Al2Th [#227]
functional: r2SCAN meta-GGA
remark: metallic, and in good metals electrons carry most of the heat
B/G: 1.47
longitudinal wave speed cL: 4.72 km/s
transverse sound velocity: 2.82 km/s
Debye velocity: 3.12 km/s
characteristic Debye temperature Θ: 333 K
κL,min: 0.74 W/(m K)

Al2La3Si4 [#12]
functional: r2SCAN meta-GGA
CIELAB lightness L*: 76
CIELAB red-green coordinate a*: 4
b* (CIELAB color): 11
CIELAB chroma: 12

ZnPtY4 [#216]
functional: r2SCAN meta-GGA
atomic volume: 26 Å³ per atom

La8CuAl2 [C2/m]
functional: r2SCAN meta-GGA
atomic volume: 31 Å³ per atom

LiLaIn2Br6 [P21/c]
functional: r²SCAN+rVV10
Vzz(Li): -0.013 ×10²¹ V/m²
quadrupole asymmetry parameter for lithium: 0.79
absolute value of the nuclear quadrupole coupling constant of lithium: 0.012 MHz
frequency of the uppermost Li NQR line: 0.007 MHz
Vzz(La): -1.81 ×10²¹ V/m²
quadrupole asymmetry parameter for lanthanum: 0.49

Sr2Pt3AuGa4 [P-4m2]
functional: r2SCAN meta-GGA
small-sphere absorption in water over the 400–700 nm range: 27 μm²/μm³
small-sphere absorption in water over the 700–1350 nm range: 4.7 μm²/μm³

Nb8AuSe20 [#12]
functional: r²SCAN+rVV10
Au 5d electron count per atom (filled states): 9.2
normalized first moment of the occupied Au 5d projected density of states about EF: -5.37 eV
Nb 4d electron count per atom (filled states): 4.1
normalized first moment of the occupied Nb 4d projected density of states about EF: -3.04 eV
Se 4p electron count per atom (filled states): 4.3
normalized first moment of the occupied Se 4p projected density of states about EF: -3.37 eV

CsPuSnI6 [P312]
functional: r²SCAN+rVV10
E_f: -1.2 eV/atom

Ni3Fe [#59]
functional: r2SCAN meta-GGA
imaginary part of the dielectric constant due to interband transitions at 3 eV: 13
imaginary part of the dielectric constant due to interband transitions at 5 eV: 5.1

ordered Mg1.5Zn3.5Au2 [#12]
functional: r2SCAN meta-GGA
reflectance at 450 nm: 69 %
reflectance at 550 nm: 70 %
reflectance at 633 nm: 73 %
reflectance at 650 nm: 73 %

Cu2(OH)3Cl [P21/m]
functional: r²SCAN+U+rVV10
maximum spin moment within an atomic sphere: 0.74 Bohr magnetons
E(best non-AM order) − E(best AM order): -3.3 meV per magnetic atom

Zr3Ge [#86]
functional: r2SCAN meta-GGA
nearest-neighbour bond length d(Zr–Ge): 2.78 Å